DD-r2SCANH with spin-orbit coupling predicts that LuAcO3 [I4/mcm, #140] has a calculated energy band gap of 5.37 eV.

r²SCAN predicts that perovskite calcium hafnium sulfide has an elastic shear modulus of 45 GPa and a Young's modulus E of 113 GPa.

PBE+U predicts that KCr2OF5 [P4/mmm, #123] has a largest atomic magnetic moment of 2.22 μ_B, a saturation magnetisation μ_0M_s of 0.00 T and an energy change from FM to the most stable non-FM ordering of -118 meV per magnetic atom.

HSE06 predicts that Rb2TlAlF6 [Fm-3m, #225] has a calculated energy band gap of 6.54 eV.

r2SCAN+rVV10 predicts that CsBaBi [P63/mmc] has a cell volume per atom of 43.1 Å³/atom.

GGA-PBE predicts that MnFeCo2As2 [P21/m] has a total magnetic moment per atom of 0.90 μB/atom.

r²SCAN gives IrZnGe [P4/nmm, #129] a cell volume per atom of 15.9 Å³/atom.

r²SCAN predicts that YPt4Al [Cmmm, #65] has a cell volume per atom of 17.5 Å³/atom.

r²SCAN gives Th3Ir2AgGa3 [P-62m, #189] a bulk modulus B0 of 122 GPa.

r2SCAN+rVV10 predicts that Cs2Ag2HfTe4 [C222] has a formation energy per atom of -0.91 eV per atom.

r²SCAN gives ordered NiTe0.5Se1.5 [P2_1, #4] a density ρ of 6.87 g cm⁻³, an energy above the lowest-energy combination of other phases of 35 meV atom⁻¹, a cohesive energy of 3.46 eV per atom and a DOS at the Fermi level of 0.21 per eV per atom.

GGA-PBE predicts that CaMgGe [Pnma, #62] has a bulk modulus B0 of 47 GPa.

r²SCAN predicts that yttrium monotelluride [P6_3/mmc, #194] has an elastic shear modulus of 32 GPa and a Young's modulus E of 82 GPa.

r²SCAN gives TiGeSb [P4/nmm, #129] an elastic shear modulus of 85 GPa and a Young's modulus E of 202 GPa.

an independent-particle absorption spectrum (r2SCAN+rVV10, shifted to HSE06's gap) gives lead(II) carbonate [R3m, #160] (gap: HSE06, wavelength: 589, thickness: 500) (remark: on HSE06's gap) an α at λ = 589 nm of 0.00 per μm, a theoretical maximum solar cell efficiency for a film 500 nm thick of 0.0 %, an optical constant n at 589 nm of 2.06, a birefringence value (Δn) at λ = 589 nm of 0.261 and a νd of 30.5. In experiments on PbCO3 (cerussite, Pnma), the refractive index is 2.08 (at 589 nm) and the size of the birefringence is 0.275 (at 589 nm).

r²SCAN gives ditellurium chloride [C2/m, #12] a formation energy per atom of -0.29 eV per atom.